Task: estimate the r²SCAN result for Rb₂Cu₉S₆ (Pm) (spin-unpolarized).
Answer: mass per unit volume 4.89 g cm⁻³, cohesive energy 3.68 eV/atom and density of states at the Fermi energy 0.199 per eV per atom

Q: What does r2SCAN+rVV10 give for defect pyrochlore TlTaO₃?
A: The mass per unit volume is 9.59 g cm⁻³, the formation energy ΔE_cp relative to the most competing phases is -62 meV per atom and the cohesive energy is 6.36 eV/atom.

Q: What does r2SCAN+rVV10 give for Rb₂ZrO₂S (Cmcm)?
A: The mass per unit volume is 3.99 g cm⁻³ and the cohesive energy is 5.20 eV/atom.

Q: What does r2SCAN+rVV10 give for BaSr₃CaPt₅ (Cmcm)?
A: The mass per unit volume is 9.10 g cm⁻³, the cohesive energy is 4.91 eV/atom and the density of states at the Fermi energy is 0.113 per eV per atom.

Task: estimate the r2SCAN+rVV10 result for silver chromate (Fddd).
Answer: mass per unit volume 5.87 g cm⁻³, formation energy ΔE_cp relative to the most competing phases 16 meV per atom and cohesive energy 4.25 eV/atom
In the lab, Ag2CrO4 (Pnma) shows a density of 5.6 g/cm³.

Q: What does r²SCAN give for Ag3Bi5I12 (R3) (no spin)?
A: The mass per unit volume is 5.88 g cm⁻³ and the cohesive energy is 2.13 eV/atom.

Task: estimate the r²SCAN result for BaTh₃Ag₂Ge₄ (R-3m).
Answer: mass per unit volume 8.31 g cm⁻³, cohesive energy 4.81 eV/atom and density of states at the Fermi energy 0.311 per eV per atom

Q: What does r²SCAN give for NdIr₂P₂ (P4/nmm)?
A: The mass per unit volume is 11.83 g cm⁻³ and the density of states at the Fermi energy is 0.30 per eV per atom.

Q: What does r2SCAN+rVV10 give for Mg₃MoO₆ (R3)?
A: The mass per unit volume is 4.24 g cm⁻³ and the cohesive energy is 5.54 eV/atom.

Task: estimate the r²SCAN result for Y₂Ni₂I (P6₃/mmc).
Answer: mass per unit volume 6.05 g cm⁻³, formation energy ΔE_cp relative to the most competing phases 12 meV per atom, cohesive energy 4.48 eV/atom and density of states at the Fermi energy 0.82 per eV per atom

Task: estimate the r2SCAN+rVV10 result for thallium tetrafluoroborate (Pnma).
Answer: mass per unit volume 5.47 g cm⁻³, formation energy ΔE_cp relative to the most competing phases -154 meV per atom and cohesive energy 4.88 eV/atom

Q: What does vdW-DF3-opt2 give for HgW₂Te₄ (Pm)?
A: The mass per unit volume is 9.12 g cm⁻³, the formation energy ΔE_cp relative to the most competing phases is 40 meV per atom and the density of states at the Fermi energy is 0.13 per eV per atom.

Task: estimate the r2SCAN+rVV10 result for Mo₃Se₂Br₂ (P-1).
Answer: mass per unit volume 6.36 g cm⁻³, formation energy ΔE_cp relative to the most competing phases 9 meV per atom and cohesive energy 4.43 eV/atom

Task: estimate the r²SCAN result for PmPdAs (P6₃/mmc).
Answer: mass per unit volume 8.57 g cm⁻³, formation energy ΔE_cp relative to the most competing phases -44 meV per atom and density of states at the Fermi energy 0.28 per eV per atom

Q: What does r²SCAN give for potassium plumbite (P-1)?
A: The mass per unit volume is 4.68 g cm⁻³, the formation energy ΔE_cp relative to the most competing phases is -9 meV per atom and the cohesive energy is 3.44 eV/atom.

Task: estimate the r2SCAN+rVV10 result for PbCu2SiS4 (Ama2).
Answer: mass per unit volume 5.14 g cm⁻³ and cohesive energy 4.13 eV/atom
Experiment gives PbCu2SiS4 (α, trigonal) a density of 5.0664 g/cm³ (calculated from X-ray cell).

Q: What does vdW-DF3-opt2 give for CsRhP (P4/nmm)?
A: The mass per unit volume is 4.86 g cm⁻³, the formation energy ΔE_cp relative to the most competing phases is -8 meV per atom and the density of states at the Fermi energy is 0.59 per eV per atom.

Task: estimate the r²SCAN result for ErTmIr₂ (Fm-3m).
Answer: mass per unit volume 15.72 g cm⁻³ and density of states at the Fermi energy 0.228 per eV per atom

Q: What does r²SCAN give for Pd6Tl2H (Fm-3m)?
A: The mass per unit volume is 12.94 g cm⁻³, the cohesive energy is 3.71 eV/atom and the density of states at the Fermi energy is 0.502 per eV per atom.

Task: estimate the r2SCAN+rVV10 result for tin thiohypodiphosphate (Pc).
Answer: mass per unit volume 3.50 g cm⁻³, formation energy ΔE_cp relative to the most competing phases -26 meV per atom and cohesive energy 3.68 eV/atom
Measurements on it find a density of 3.54 g/cm³ (298 K).

Task: estimate the r²SCAN result for Na3VO4 (Pnma).
Answer: mass per unit volume 3.07 g cm⁻³ and cohesive energy 4.73 eV/atom
As measured, Na3VO4 (cubic) has a density of 2.722 g/cm³.

Task: estimate the r²SCAN result for SrBi₂O₆ (P-31m).
Answer: mass per unit volume 6.92 g cm⁻³, formation energy ΔE_cp relative to the most competing phases 21 meV per atom and cohesive energy 4.09 eV/atom

Task: estimate the r²SCAN result for LaCoNi (Imma).
Answer: mass per unit volume 8.61 g cm⁻³, formation energy ΔE_cp relative to the most competing phases 88 meV per atom, cohesive energy 4.52 eV/atom and density of states at the Fermi energy 0.48 per eV per atom

Task: estimate the r2SCAN+rVV10 result for cesium magnesium chloride (P6₃/mmc).
Answer: mass per unit volume 3.19 g cm⁻³, formation energy ΔE_cp relative to the most competing phases -26 meV per atom and cohesive energy 3.66 eV/atom
In experiments on it, the density is 3.09 g/cm³ (hexagonal, CsNiCl3 type, single crystal, X-ray density).